Simulation summary

## CsAs4F13 (I-4), holes
HSE06 with spin–orbit coupling results
remark: The holes are so heavy that they may hop rather than move in bands, which the calculation assumes
900 K Seebeck coefficient when doped to 1e+18 carriers per cubic centimeter: 798 uV/K
900 K Seebeck coefficient when doped to 1e+19 carriers per cubic centimeter: 600 uV/K
900 K Seebeck coefficient when doped to 1e+20 carriers per cubic centimeter: 402 uV/K
900 K Seebeck coefficient when doped to 1e+21 carriers per cubic centimeter: 204 uV/K